Computed values

We ran PBEsol on HSE06 geometries on the Mg–Fe complex (Mg_Ga–Fe_Ga) in hexagonal GaN (charge 0, spin 2, about Cs symmetry, nucleus: Fe with 4 N at 1.85 to 1.93 Å, part of the defect and with the most spin) (remark: transition-metal guests' couplings missed their lab check; the orbital term is left out, and may be large) and found that its ⁵⁷Fe Fermi contact coupling is -11.3 MHz and its ⁵⁷Fe dipolar hyperfine parameter A_dip (A∥ = A_iso + 2A_dip) is -1.68 MHz.